Simulation summary

We ran HSE06 on ZrSiO4 in I41/amd and found that its theoretical smallest valence-to-conduction band separation at the same k-point is 6.73 eV.
When Mg5CdBi4 in P-4m2 is calculated with r²SCAN, the net magnetization is 0.00 μB per atom.
When MgV2B6 in R-3m is calculated with PBE, the density is 4.30 g/cc, the energy above the lowest-energy combination of other phases is -20 meV atom⁻¹, the E_coh is 6.09 eV atom⁻¹ and the electronic DOS g(EF) is 0.12 per eV per atom.
We ran HSE06 on ordered GaAs0.5P0.5 in P3m1 and found that its net magnetization is 0.00 μB per atom.